Crystal	Symmetry	System	Method	Calculated smallest valence-to-conduction band gap at the same k-point [eV]
Al₃B₄N₇	R3m, rhombohedral	at 2.5 GPa	HSE06	5.458
GaCuSTe	I2₁2₁2₁, orthorhombic	on the lattice of CuAlSTe	r2SCAN+SOC	0.620